Relaxed structures from a DFT study of P on S's site in ZnS (F-43m)

They can include metastable forms and reference structures, such as a clean host or a free molecule. Learned potentials proposed many of the starting structures, and made any amorphous part.

A periodic cell (PS107Zn108, charge +3), relaxed in HSE06:
216
Lattice="0 16.1704 0 -16.1704 0 0 0 0 16.1704" pbc="T T T"
Zn -13.462 8.075 -0.002
Zn -16.162 10.718 0.008
Zn -8.121 13.474 0.003
Zn -2.769 13.064 0.197
P -2.315 15.375 0.343
S -3.474 0.84 1.119
S -14.939 1.285 1.288
S -9.438 1.338 1.341
S -12.16 4.007 1.337
S -6.746 4.049 1.324
S -1.339 4.059 1.345
S -9.468 6.715 1.341
S -12.117 9.428 1.339
S -14.814 12.118 1.322
S -12.133 14.827 1.342
S -6.707 14.813 1.333
S -14.812 6.736 1.35
S -4.05 6.744 1.356
S -6.792 9.383 1.37
S -1.348 9.407 1.358
S -9.435 12.129 1.352
S -4.183 11.958 1.474
Zn -13.499 0.01 2.636
Zn -16.146 2.719 2.662
Zn -10.802 2.688 2.688
Zn -13.468 5.382 2.693
Zn -8.133 5.41 2.695
Zn -2.685 5.424 2.679
Zn -16.15 8.066 2.706
Zn -10.788 8.076 2.701
Zn -5.417 8.064 2.712
Zn -13.436 10.749 2.694
Zn -8.116 10.763 2.708
Zn -5.466 13.442 2.734
Zn -10.786 13.474 2.694
Zn -8.111 16.161 2.668
Zn -2.701 10.654 2.752
Zn -5.709 3.017 3.027
Zn -15.862 13.148 3.023
Zn -2.919 0.214 3.274
S -12.16 1.331 4.01
S -14.823 4.031 4.035
S -9.439 4.021 4.03
S -12.131 6.729 4.038
S -6.753 6.711 4.049
S -1.342 6.731 4.046
S -14.82 9.44 4.036
S -12.13 12.131 4.039
S -9.426 14.82 4.028
S -6.74 1.301 4.058
S -1.272 1.404 4.149
S -3.999 4.047 4.066
S -9.447 9.421 4.051
S -4.073 9.385 4.087
S -6.775 12.107 4.075
S -1.395 12.103 4.059
S -4.111 14.741 4.149
S -14.819 14.849 4.06
Zn -10.794 -0.001 5.359
Zn -13.463 2.696 5.385
Zn -8.129 2.69 5.418
Zn -16.149 5.396 5.389
Zn -10.779 5.39 5.386
Zn -5.396 5.418 5.43
Zn -13.463 8.086 5.388
Zn -8.098 8.079 5.4
Zn -2.688 8.059 5.41
Zn -16.16 10.741 5.424
Zn -10.785 10.774 5.399
Zn -5.413 10.759 5.414
Zn -13.434 13.474 5.424
Zn -8.124 13.464 5.41
Zn -2.68 2.74 5.505
Zn -2.681 13.435 5.495
Zn -16.135 16.151 5.494
Zn -5.441 16.157 5.508
S -9.452 1.33 6.727
S -12.121 4.04 6.724
S -6.746 4.032 6.723
S -14.813 6.746 6.728
S -9.438 6.731 6.736
S -12.13 9.434 6.738
S -1.354 9.427 6.739
S -14.82 12.128 6.725
S -12.105 14.827 6.738
S -4.046 1.347 6.76
S -14.79 1.355 6.761
S -1.321 4.079 6.774
S -4.045 6.74 6.752
S -6.755 9.424 6.752
S -9.448 12.121 6.754
S -4.06 12.097 6.765
S -6.78 14.798 6.778
S -1.344 14.813 6.773
Zn -13.436 0.002 8.097
Zn -8.123 0.002 8.103
Zn -2.686 0.009 8.113
Zn -16.136 2.715 8.099
Zn -10.772 2.707 8.076
Zn -5.414 2.709 8.099
Zn -13.451 5.407 8.069
Zn -8.091 5.394 8.084
Zn -2.689 5.423 8.106
Zn -16.147 8.1 8.076
Zn -10.776 8.09 8.084
Zn -5.405 8.083 8.095
Zn -13.465 10.781 8.088
Zn -8.095 10.776 8.099
Zn -2.692 10.759 8.104
Zn -16.144 13.454 8.108
Zn -10.783 13.469 8.105
Zn -5.406 13.454 8.102
S -12.09 1.347 9.427
S -6.76 1.349 9.426
S -1.332 1.364 9.422
S -9.427 4.042 9.428
S -14.793 4.067 9.424
S -4.06 4.07 9.407
S -12.118 6.746 9.429
S -6.747 6.738 9.434
S -1.343 6.785 9.418
S -14.816 9.444 9.432
S -9.436 9.435 9.442
S -4.039 9.416 9.437
S -12.133 12.129 9.444
S -1.341 12.115 9.432
S -14.792 14.814 9.417
S -4.046 14.817 9.422
S -6.74 12.123 9.459
S -9.443 14.822 9.455
Zn -16.114 0.022 10.728
Zn -5.39 0.008 10.731
Zn -13.417 2.724 10.74
Zn -2.676 2.758 10.718
Zn -16.133 5.46 10.724
Zn -2.673 13.491 10.741
Zn -10.782 0.002 10.804
Zn -8.097 2.702 10.784
Zn -10.765 5.404 10.77
Zn -5.402 5.399 10.777
Zn -13.455 8.103 10.771
Zn -8.09 8.088 10.78
Zn -2.691 8.087 10.798
Zn -5.386 10.746 10.762
Zn -16.163 10.772 10.786
Zn -10.778 10.785 10.783
Zn -13.475 13.468 10.795
Zn -8.101 13.478 10.779
S -4.07 1.412 12.038
S -1.346 4.134 12.039
S -9.422 1.345 12.146
S -14.768 1.369 12.067
S -6.746 4.048 12.128
S -12.101 4.055 12.123
S -9.428 6.745 12.132
S -4.051 6.738 12.128
S -14.8 6.758 12.12
S -12.123 9.447 12.134
S -6.736 9.438 12.136
S -1.342 9.437 12.146
S -14.839 12.129 12.146
S -9.428 12.136 12.142
S -3.988 12.106 12.112
S -12.136 14.822 12.14
S -6.715 14.847 12.144
S -1.303 14.833 12.065
Zn -2.552 0.205 13.221
Zn -5.611 13.194 13.23
Zn -16.02 2.89 13.273
Zn -5.382 2.723 13.445
Zn -13.48 0.015 13.459
Zn -8.098 0.007 13.496
Zn -10.787 2.696 13.477
Zn -13.429 5.428 13.455
Zn -8.098 5.39 13.473
Zn -2.689 5.404 13.456
Zn -16.156 8.076 13.47
Zn -10.778 8.092 13.467
Zn -5.405 8.068 13.466
Zn -2.685 10.745 13.503
Zn -13.474 10.782 13.476
Zn -8.118 10.751 13.472
Zn -10.791 13.475 13.476
Zn -0.003 13.496 13.46
S -1.258 1.582 14.543
S -12.143 1.345 14.822
S -6.688 1.347 14.831
S -9.425 4.026 14.828
S -4.049 4.044 14.828
S -14.781 4.091 14.806
S -12.105 6.747 14.827
S -6.747 6.73 14.827
S -1.346 6.734 14.818
S -14.814 9.424 14.825
S -9.442 9.434 14.834
S -4.046 9.41 14.827
S -12.144 12.143 14.83
S -14.863 14.845 14.82
S -9.432 14.825 14.828
S -6.744 12.106 14.857
S -1.343 12.131 14.873
S -3.653 15.011 14.857
Zn -0.099 0.142 15.911
Zn -2.522 2.803 16.009
Zn -5.441 16.084 16.086
Zn -10.796 0.003 16.158
Zn -13.517 2.671 16.156
Zn -8.107 2.67 16.165
Zn -16.142 5.414 16.152
Zn -10.805 5.355 16.166
Zn -5.377 5.422 16.163
Zn -8.124 8.052 16.166
Zn -2.69 8.063 16.167
Zn -5.459 10.654 16.162
Zn -10.789 10.79 16.166
Zn -13.473 13.514 16.154

A periodic cell (PS107Zn108, charge +2, net moment 1 μB), relaxed in HSE06:
216
Lattice="0 16.1704 0 -16.1704 0 0 0 0 16.1704" pbc="T T T"
P -1.93 15.405 0.924
S -3.435 0.742 1.027
S -9.441 1.346 1.346
S -14.798 1.387 1.344
S -6.743 4.047 1.323
S -1.339 4.035 1.34
S -12.12 4.054 1.346
S -14.821 6.736 1.344
S -9.441 6.744 1.336
S -4.042 6.745 1.346
S -12.125 9.429 1.334
S -6.752 9.423 1.347
S -1.352 9.423 1.345
S -14.826 12.13 1.32
S -9.433 12.125 1.345
S -4.085 12.098 1.346
S -12.119 14.826 1.345
S -6.731 14.813 1.34
Zn -13.443 0.021 2.665
Zn -16.128 2.735 2.681
Zn -10.787 2.704 2.693
Zn -13.466 5.4 2.693
Zn -8.118 5.421 2.688
Zn -2.682 5.416 2.664
Zn -16.165 8.078 2.691
Zn -10.784 8.087 2.693
Zn -5.401 8.089 2.693
Zn -2.717 10.745 2.667
Zn -13.452 10.755 2.683
Zn -8.098 10.769 2.694
Zn -5.434 13.431 2.683
Zn -10.775 13.469 2.69
Zn -8.113 16.156 2.665
Zn -5.697 3 3.015
Zn -15.884 13.186 3.003
Zn -2.801 0.101 3.217
S -12.128 1.352 4.04
S -9.426 4.04 4.035
S -12.126 6.742 4.04
S -6.737 6.729 4.035
S -1.346 6.732 4.035
S -14.828 9.44 4.03
S -9.44 9.429 4.04
S -4.049 9.431 4.041
S -12.137 12.132 4.03
S -9.428 14.82 4.035
S -6.747 1.304 4.06
S -1.274 1.418 4.144
S -14.813 4.055 4.053
S -4.001 4.051 4.059
S -6.753 12.115 4.054
S -1.394 12.116 4.053
S -4.117 14.746 4.146
S -14.814 14.867 4.052
Zn -10.78 -0.001 5.379
Zn -13.461 2.705 5.396
Zn -8.122 2.695 5.419
Zn -16.159 5.408 5.396
Zn -10.779 5.397 5.387
Zn -5.392 5.425 5.419
Zn -13.472 8.091 5.386
Zn -8.094 8.082 5.388
Zn -2.696 8.082 5.38
Zn -0.002 10.746 5.413
Zn -10.788 10.775 5.387
Zn -5.403 10.764 5.397
Zn -13.443 13.476 5.413
Zn -8.105 13.462 5.397
Zn -2.69 2.735 5.496
Zn -2.692 13.44 5.488
Zn -16.137 16.165 5.487
Zn -5.434 16.163 5.497
S -9.443 1.339 6.738
S -12.119 4.05 6.735
S -6.737 4.04 6.722
S -9.433 6.736 6.733
S -4.036 6.746 6.738
S -14.818 6.751 6.736
S -12.133 9.436 6.733
S -6.747 9.422 6.736
S -1.356 9.422 6.735
S -14.826 12.13 6.718
S -9.448 12.121 6.736
S -12.119 14.83 6.735
S -4.045 1.348 6.761
S -14.793 1.362 6.766
S -1.327 4.077 6.772
S -4.06 12.096 6.766
S -6.774 14.801 6.773
S -1.345 14.819 6.765
Zn -13.45 0 8.105
Zn -16.151 2.71 8.108
Zn -10.775 2.706 8.086
Zn -5.408 2.711 8.103
Zn -13.465 5.404 8.08
Zn -8.089 5.393 8.082
Zn -2.695 5.418 8.109
Zn -16.161 8.094 8.088
Zn -10.783 8.086 8.08
Zn -5.402 8.078 8.086
Zn -13.477 10.78 8.083
Zn -8.101 10.768 8.08
Zn -2.697 10.753 8.105
Zn -16.153 13.456 8.104
Zn -10.791 13.464 8.089
Zn -5.407 13.454 8.108
Zn -8.115 16.169 8.11
Zn -2.695 16.169 8.12
S -12.101 1.349 9.432
S -6.753 1.352 9.425
S -1.339 1.354 9.431
S -9.427 4.045 9.431
S -14.806 4.06 9.434
S -4.049 4.056 9.425
S -12.125 6.745 9.431
S -6.742 6.73 9.431
S -1.346 6.765 9.435
S -14.823 9.444 9.433
S -9.441 9.428 9.432
S -4.045 9.405 9.432
S -12.14 12.127 9.434
S -6.757 12.109 9.435
S -1.342 12.111 9.425
S -14.808 14.815 9.425
S -9.461 14.819 9.435
S -4.051 14.813 9.431
Zn -16.151 0 10.759
Zn -10.783 -0.001 10.803
Zn -13.439 2.711 10.757
Zn -8.09 2.7 10.784
Zn -2.692 2.713 10.757
Zn -16.155 5.425 10.759
Zn -10.774 5.398 10.774
Zn -5.396 5.393 10.784
Zn -13.471 8.095 10.775
Zn -8.095 8.078 10.774
Zn -2.696 8.086 10.802
Zn -5.407 10.742 10.757
Zn -16.167 10.779 10.792
Zn -10.792 10.774 10.775
Zn -13.476 13.47 10.793
Zn -8.121 13.459 10.76
Zn -2.696 13.455 10.759
Zn -5.41 16.166 10.757
S -14.781 1.344 12.08
S -9.424 1.349 12.139
S -4.058 1.361 12.083
S -6.735 4.038 12.135
S -12.115 4.051 12.125
S -1.35 4.08 12.085
S -9.432 6.735 12.131
S -4.046 6.728 12.138
S -14.817 6.752 12.126
S -12.135 9.438 12.132
S -6.747 9.419 12.126
S -1.348 9.441 12.143
S -14.834 12.138 12.146
S -9.448 12.121 12.126
S -4.04 12.085 12.081
S -12.137 14.822 12.142
S -6.775 14.824 12.086
S -1.332 14.806 12.086
Zn -16.085 2.773 13.343
Zn -5.467 13.389 13.345
Zn -2.694 0 13.362
Zn -13.483 0.004 13.477
Zn -10.777 2.7 13.469
Zn -5.384 2.687 13.456
Zn -13.458 5.411 13.459
Zn -8.086 5.389 13.472
Zn -2.694 5.384 13.473
Zn -16.168 8.086 13.474
Zn -10.783 8.087 13.467
Zn -5.396 8.081 13.469
Zn -13.48 10.783 13.476
Zn -8.107 10.762 13.459
Zn -2.7 10.786 13.478
Zn -10.783 13.472 13.474
Zn -0.013 13.488 13.481
Zn -8.081 16.168 13.474
S -1.283 1.398 14.617
S -4.09 14.758 14.621
S -12.127 1.35 14.817
S -6.7 1.337 14.846
S -9.423 4.035 14.826
S -4.034 4.005 14.845
S -14.809 4.058 14.802
S -12.124 6.744 14.821
S -6.732 6.726 14.826
S -1.35 6.731 14.821
S -14.834 9.443 14.829
S -9.44 9.428 14.821
S -4.046 9.431 14.817
S -12.139 12.138 14.829
S -6.754 12.113 14.803
S -9.428 14.824 14.821
S -1.376 12.165 14.854
S -14.861 14.851 14.853
Zn -2.514 2.732 16.022
Zn -5.428 15.988 16.024
Zn -16.138 0.171 16.098
Zn -13.446 2.729 16.145
Zn -5.427 10.748 16.145
Zn -2.869 13.436 16.102
Zn -10.781 0.001 16.152
Zn -8.104 2.666 16.159
Zn -16.151 5.402 16.152
Zn -10.779 5.392 16.158
Zn -5.362 5.407 16.159
Zn -13.48 8.085 16.16
Zn -8.09 8.082 16.158
Zn -2.697 8.084 16.153
Zn -10.782 10.783 16.16
Zn -0.037 10.767 16.155
Zn -13.464 13.512 16.155
Zn -8.099 13.455 16.152

A periodic cell (PS107Zn108, charge +1), relaxed in HSE06:
216
Lattice="0 16.1704 0 -16.1704 0 0 0 0 16.1704" pbc="T T T"
Zn -10.788 0.013 0.013
Zn -16.162 10.775 0.001
Zn -10.788 10.784 0.001
Zn -13.458 13.483 0.048
Zn -2.711 13.452 0.007
Zn -13.411 2.804 0.066
S -9.388 1.332 1.332
S -4.074 1.342 1.342
S -11.906 4.102 1.279
S -6.737 4.053 1.338
S -1.491 4.117 1.279
S -14.806 6.701 1.349
S -9.383 6.785 1.348
S -4.08 6.776 1.333
S -12.131 9.425 1.348
S -1.336 9.424 1.348
S -6.738 9.467 1.346
S -9.45 12.136 1.349
S -6.733 14.804 1.341
S -14.822 12.126 1.355
S -4.037 12.118 1.356
S -1.37 14.816 1.403
S -12.148 14.864 1.382
P -14.558 1.896 1.896
Zn -0.508 2.491 2.491
Zn -13.362 5.329 2.568
Zn -10.692 2.693 2.693
Zn -5.424 2.694 2.694
Zn -8.068 5.409 2.694
Zn -2.796 5.417 2.695
Zn -16.129 8.089 2.671
Zn -10.789 8.069 2.693
Zn -5.413 8.116 2.696
Zn -13.461 10.782 2.697
Zn -8.115 10.779 2.696
Zn -2.677 10.779 2.697
Zn -5.419 13.44 2.695
Zn -16.129 13.467 2.728
Zn -10.787 13.491 2.702
Zn -2.808 16.131 2.719
Zn -8.069 16.152 2.697
Zn -13.412 0.067 2.803
S -14.553 3.467 3.467
S -12.153 6.691 4.023
S -1.369 6.747 3.999
S -14.822 9.435 4.038
S -9.452 9.422 4.045
S -4.039 9.443 4.038
S -12.125 12.129 4.047
S -6.742 12.093 4.049
S -1.34 12.133 4.047
S -9.382 14.778 4.047
S -11.906 1.279 4.102
S -6.737 1.338 4.053
S -1.491 1.28 4.117
S -9.388 4.058 4.057
S -4.084 4.051 4.051
S -6.734 6.759 4.051
S -14.799 14.826 4.061
S -4.092 14.777 4.069
Zn -13.362 2.568 5.328
Zn -8.068 2.694 5.409
Zn -2.796 2.695 5.417
Zn -10.771 5.381 5.381
Zn -5.414 5.411 5.411
Zn -13.462 8.087 5.352
Zn -8.095 8.091 5.396
Zn -2.714 8.114 5.389
Zn -16.164 10.786 5.395
Zn -10.782 10.777 5.395
Zn -5.388 10.773 5.403
Zn -8.064 13.437 5.41
Zn -13.46 13.47 5.407
Zn -2.696 13.464 5.404
Zn -16.165 16.15 5.39
Zn -5.416 16.154 5.414
Zn -10.654 16.095 5.468
Zn -0.287 5.631 5.631
S -14.806 1.349 6.7
S -12.154 4.024 6.691
S -1.369 3.999 6.748
S -14.806 6.725 6.724
S -9.443 6.736 6.735
S -4.028 6.739 6.739
S -12.138 9.419 6.73
S -6.737 9.427 6.744
S -1.337 9.426 6.735
S -14.819 12.126 6.743
S -4.037 12.117 6.749
S -1.35 14.82 6.743
S -9.383 1.348 6.785
S -4.08 1.333 6.776
S -6.734 4.051 6.759
S -9.435 12.112 6.75
S -12.107 14.808 6.756
S -6.741 14.802 6.764
Zn -16.129 2.671 8.089
Zn -10.79 2.693 8.068
Zn -5.413 2.696 8.116
Zn -13.462 5.353 8.087
Zn -8.095 5.396 8.091
Zn -2.715 5.389 8.114
Zn -16.158 8.102 8.102
Zn -10.783 8.084 8.084
Zn -5.386 8.089 8.089
Zn -13.469 10.78 8.084
Zn -8.081 10.774 8.096
Zn -2.685 10.778 8.093
Zn -16.167 13.475 8.088
Zn -10.772 13.46 8.107
Zn -5.381 13.464 8.102
Zn -13.467 16.168 8.074
Zn -8.065 16.155 8.128
Zn -2.696 16.163 8.095
S -12.131 1.349 9.425
S -1.336 1.348 9.424
S -14.822 4.039 9.435
S -9.452 4.045 9.421
S -4.039 4.038 9.444
S -12.138 6.73 9.419
S -6.737 6.744 9.427
S -1.337 6.736 9.426
S -14.815 9.437 9.436
S -9.44 9.432 9.432
S -4.034 9.434 9.434
S -12.133 12.124 9.442
S -6.736 12.124 9.443
S -1.339 12.129 9.438
S -14.818 14.829 9.427
S -4.035 14.818 9.446
S -6.738 1.346 9.467
S -9.435 14.816 9.453
Zn -16.162 0 10.775
Zn -10.788 0.001 10.784
Zn -13.461 2.697 10.782
Zn -8.115 2.696 10.779
Zn -2.677 2.696 10.779
Zn -16.164 5.395 10.786
Zn -10.782 5.395 10.777
Zn -5.388 5.403 10.773
Zn -13.469 8.084 10.78
Zn -8.081 8.096 10.774
Zn -2.685 8.093 10.778
Zn -16.164 10.786 10.786
Zn -10.778 10.784 10.784
Zn -5.381 10.784 10.784
Zn -13.472 13.486 10.782
Zn -8.082 13.471 10.793
Zn -2.684 13.475 10.789
Zn -5.387 16.161 10.791
S -9.45 1.349 12.135
S -14.821 1.355 12.126
S -4.037 1.356 12.119
S -12.125 4.047 12.129
S -6.743 4.049 12.093
S -1.34 4.047 12.133
S -14.82 6.743 12.126
S -4.037 6.749 12.117
S -9.435 6.751 12.112
S -12.133 9.442 12.124
S -6.736 9.443 12.124
S -1.339 9.438 12.129
S -14.814 12.135 12.135
S -9.441 12.134 12.134
S -4.033 12.133 12.133
S -12.142 14.837 12.144
S -6.736 14.822 12.138
S -1.333 14.832 12.139
Zn -5.419 2.695 13.44
Zn -8.064 5.41 13.437
Zn -13.458 0.048 13.483
Zn -2.711 0.007 13.452
Zn -16.129 2.727 13.467
Zn -10.787 2.702 13.491
Zn -13.46 5.407 13.47
Zn -2.696 5.404 13.464
Zn -16.167 8.088 13.475
Zn -10.772 8.107 13.46
Zn -5.381 8.102 13.464
Zn -13.472 10.782 13.486
Zn -8.082 10.792 13.471
Zn -2.684 10.789 13.475
Zn -16.154 13.474 13.474
Zn -10.787 13.482 13.482
Zn -5.385 13.477 13.477
Zn -8.1 16.167 13.473
S -6.733 1.341 14.804
S -1.369 1.403 14.817
S -9.382 4.047 14.778
S -14.799 4.062 14.825
S -4.092 4.069 14.776
S -1.35 6.743 14.82
S -12.107 6.756 14.808
S -6.741 6.764 14.802
S -14.818 9.427 14.828
S -4.035 9.446 14.818
S -9.435 9.453 14.816
S -12.142 12.144 14.837
S -6.736 12.138 14.822
S -1.333 12.139 14.832
S -9.448 14.83 14.83
S -4.024 14.826 14.826
S -12.148 1.382 14.864
S -14.807 14.854 14.854
Zn -0.28 15.958 15.958
Zn -2.808 2.718 16.13
Zn -10.654 5.468 16.095
Zn -8.069 2.697 16.152
Zn -16.165 5.39 16.151
Zn -5.416 5.414 16.154
Zn -13.467 8.074 16.168
Zn -8.065 8.128 16.155
Zn -2.696 8.095 16.163
Zn -5.387 10.79 16.161
Zn -8.1 13.473 16.167
Zn -5.411 16.154 16.154

A periodic cell (PS107Zn108, net moment 1 μB), relaxed in HSE06:
216
Lattice="0 16.1704 0 -16.1704 0 0 0 0 16.1704" pbc="T T T"
Zn -5.403 0.019 0.014
Zn -8.09 2.696 -0.001
Zn -10.78 5.388 -0.001
Zn -5.391 5.389 -0.001
Zn 0 5.384 -0.001
Zn -13.473 8.079 -0.001
Zn -8.085 8.084 0
Zn -2.692 8.079 0.003
Zn -16.15 10.765 0.014
Zn -10.78 10.778 -0.001
Zn -5.393 10.775 0.007
Zn -8.089 13.477 0.003
Zn -10.784 16.168 -0.001
S -14.827 1.342 1.328
S -9.435 1.346 1.346
S -4.076 1.38 1.348
S -12.128 4.04 1.344
S -1.35 4.039 1.345
S -6.75 4.052 1.344
S -14.823 6.734 1.346
S -9.432 6.737 1.345
S -4.043 6.735 1.347
S -12.117 9.419 1.344
S -1.345 9.428 1.35
S -14.789 12.093 1.348
S -9.433 12.125 1.347
S -12.13 14.819 1.345
S -6.741 14.823 1.35
S -6.737 9.431 1.352
S -4.043 12.125 1.378
P -1.297 14.872 1.391
Zn -8.09 0.002 2.699
Zn -10.788 2.689 2.694
Zn -5.411 2.713 2.703
Zn -0.008 2.674 2.685
Zn -13.48 5.381 2.694
Zn -8.094 5.391 2.698
Zn -2.695 5.384 2.694
Zn -16.167 8.079 2.699
Zn -10.778 8.075 2.698
Zn -5.392 8.077 2.698
Zn -13.456 10.758 2.703
Zn -8.091 10.777 2.698
Zn -2.681 10.764 2.717
Zn -0.025 13.413 2.662
Zn -10.784 13.473 2.694
Zn -5.405 13.487 2.717
Zn -2.754 16.145 2.663
Zn -13.494 16.16 2.685
S -12.138 1.337 4.034
S -1.369 1.33 4.024
S -6.747 1.351 4.048
S -14.831 4.03 4.034
S -9.44 4.039 4.041
S -4.047 4.046 4.046
S -12.13 6.729 4.041
S -6.742 6.734 4.045
S -1.349 6.734 4.042
S -14.818 9.422 4.047
S -9.434 9.427 4.045
S -4.048 9.424 4.047
S -12.123 12.122 4.046
S -6.745 12.121 4.047
S -14.84 14.799 4.023
S -9.435 14.82 4.042
S -1.344 12.095 4.071
S -4.073 14.825 4.071
Zn -5.409 0.005 5.407
Zn -13.482 2.687 5.384
Zn -8.094 2.696 5.393
Zn -2.698 2.686 5.382
Zn -10.783 5.385 5.391
Zn -5.393 5.39 5.395
Zn -0.001 5.381 5.386
Zn -13.473 8.075 5.393
Zn -8.086 8.083 5.394
Zn -2.695 8.078 5.393
Zn -16.163 10.759 5.407
Zn -10.779 10.776 5.395
Zn -5.392 10.777 5.395
Zn -13.484 13.47 5.381
Zn -8.09 13.473 5.393
Zn -2.697 13.472 5.383
Zn -10.788 16.167 5.386
Zn -0.011 16.158 5.367
S -14.833 1.336 6.724
S -9.439 1.344 6.736
S -4.046 1.349 6.741
S -12.133 4.036 6.732
S -6.742 4.042 6.739
S -1.351 4.036 6.732
S -14.825 6.729 6.736
S -9.435 6.734 6.738
S -4.045 6.736 6.742
S -12.127 9.427 6.739
S -6.739 9.43 6.742
S -1.35 9.42 6.748
S -14.82 12.123 6.741
S -9.433 12.124 6.742
S -4.044 12.124 6.739
S -12.133 14.817 6.732
S -6.749 14.819 6.748
S -1.35 14.819 6.733
Zn -8.092 0.001 8.087
Zn -10.783 2.694 8.082
Zn -5.392 2.697 8.087
Zn -0.001 2.687 8.076
Zn -13.475 5.385 8.082
Zn -8.086 5.39 8.087
Zn -2.695 5.385 8.083
Zn -16.168 8.076 8.087
Zn -10.778 8.083 8.087
Zn -5.389 8.086 8.09
Zn -13.472 10.777 8.087
Zn -8.083 10.78 8.09
Zn -2.696 10.778 8.085
Zn -10.783 13.474 8.083
Zn -5.39 13.473 8.085
Zn -0.001 13.474 8.08
Zn -13.481 16.167 8.076
Zn -2.695 16.168 8.08
S -12.13 1.344 9.424
S -6.74 1.347 9.432
S -1.349 1.345 9.43
S -14.825 4.038 9.424
S -9.434 4.041 9.43
S -4.044 4.043 9.434
S -12.128 6.734 9.43
S -6.738 6.738 9.435
S -1.35 6.736 9.433
S -14.822 9.429 9.432
S -9.431 9.431 9.435
S -4.042 9.435 9.438
S -12.125 12.124 9.433
S -6.734 12.127 9.438
S -1.347 12.126 9.432
S -14.824 14.82 9.43
S -9.432 14.818 9.433
S -4.042 14.821 9.432
Zn -16.167 0.002 10.776
Zn -10.779 0.001 10.772
Zn -5.39 0.001 10.776
Zn -13.472 2.696 10.771
Zn -8.085 2.697 10.779
Zn -2.695 2.694 10.777
Zn -16.168 5.39 10.771
Zn -10.778 5.391 10.778
Zn -5.389 5.392 10.782
Zn -13.472 8.084 10.779
Zn -8.082 8.087 10.783
Zn -2.694 8.086 10.782
Zn -16.168 10.779 10.776
Zn -10.776 10.78 10.782
Zn -5.385 10.784 10.787
Zn -13.474 13.474 10.777
Zn -8.083 13.475 10.782
Zn -2.691 13.478 10.777
S -9.433 1.347 12.122
S -4.045 1.348 12.125
S -14.817 1.352 12.118
S -12.126 4.042 12.122
S -6.738 4.044 12.126
S -1.349 4.051 12.116
S -14.821 6.735 12.122
S -9.43 6.739 12.127
S -4.042 6.742 12.13
S -12.125 9.431 12.126
S -6.733 9.436 12.132
S -1.344 9.435 12.132
S -14.821 12.124 12.125
S -9.427 12.127 12.13
S -4.034 12.134 12.138
S -12.118 14.819 12.116
S -6.733 14.825 12.132
S -1.345 14.824 12.126
Zn -13.457 0.007 13.457
Zn -8.091 0.001 13.474
Zn -2.677 0.019 13.468
Zn -16.162 2.712 13.456
Zn -10.777 2.698 13.471
Zn -5.391 2.697 13.474
Zn -13.471 5.391 13.471
Zn -8.082 5.393 13.475
Zn -2.695 5.389 13.474
Zn -16.168 8.078 13.474
Zn -10.776 8.086 13.475
Zn -5.385 8.089 13.479
Zn -13.472 10.778 13.474
Zn -8.079 10.783 13.479
Zn -2.687 10.781 13.479
Zn -16.15 13.492 13.468
Zn -10.78 13.473 13.474
Zn -5.387 13.482 13.479
S -6.743 1.349 14.818
S -12.121 1.351 14.817
S -1.34 1.377 14.795
S -14.818 4.048 14.817
S -9.431 4.045 14.819
S -4.045 4.044 14.82
S -12.124 6.737 14.819
S -6.735 6.742 14.822
S -1.347 6.735 14.822
S -14.819 9.425 14.817
S -9.427 9.434 14.822
S -4.035 9.44 14.83
S -12.124 12.124 14.82
S -6.728 12.133 14.83
S -1.322 12.136 14.835
S -14.792 14.829 14.795
S -9.433 14.821 14.822
S -4.031 14.846 14.836
Zn -2.764 13.403 16.121
Zn -0.017 16.153 16.129
Zn -13.476 2.693 16.165
Zn -2.696 2.69 16.167
Zn -13.479 13.473 16.167
